O vacancy with added F near the interface of monoclinic HfO2(001) on amorphous SiO2, in the amorphous SiO2, 0.6 Å away from interface 1 | HISS (remark: one site in one model; includes a wider rearrangement of the stack; its depth differs with its charge; the same calculation in HSE06 missed its lab check) | defect level (+1/-1) measured from the valence band edge of monoclinic HfO2: 5.74 eV